Formula & Space group & Functional & Remark & Result & measured \\
\hline
Cs$_{2}$CoRhS$_{4}$ & Imm2 & PET-OMat-S (machine-learned potential) & doubtful: it relaxed to a cell whose proportions differ from the given one's by over 8% & shear modulus (Hill average) 7.97 GPa; Young's modulus (Hill average) 21.18 GPa; highest zone-centre vibration of the computed cell 398.2 cm⁻¹; energy of mixing from CsCoS2 and CsRhS2 in the Immm structure -0.859 meV/atom; Poisson's ratio (Hill average) 0.329; longitudinal speed of sound in a polycrystal 2.814 km/s & - \\
RbTlO$_{2}$ & R$\bar{3}$m & PBEsol & - & shear modulus (Hill average) 29.99 GPa; Young's modulus (Hill average) 80.02 GPa; elastic constant C11 126.1 GPa; elastic constant C12 77.55 GPa; elastic constant C13 46.43 GPa & - \\
Bi2Se3 & P21/m & PBEsol & - & shear modulus (Hill average) 11.66 GPa; Young's modulus (Hill average) 30.45 GPa; Poisson's ratio (Hill average) 0.306; longitudinal speed of sound in a polycrystal 2.418 km/s; transverse speed of sound in a polycrystal 1.280 km/s & Bi2Se3 (R-3m): Young's modulus 110.2 GPa (Se-deficient, Bi-rich, c-axis-oriented film on InP(111), nanoindentation) \\
ordered Ba$_{0.5}$Sr$_{0.25}$Ca$_{0.25}$Se & Cmmm & PET-OMat-S+D3(BJ) (machine-learned potential) & - & shear modulus (Hill average) 25.71 GPa; Young's modulus (Hill average) 64.14 GPa; highest zone-centre vibration of the computed cell 173.1 cm⁻¹; energy of mixing from Ba3CaSe4 and Sr3CaSe4 in the Cmmm structure 37.42 meV/atom; Poisson's ratio (Hill average) 0.247; longitudinal speed of sound in a polycrystal 4.072 km/s & - \\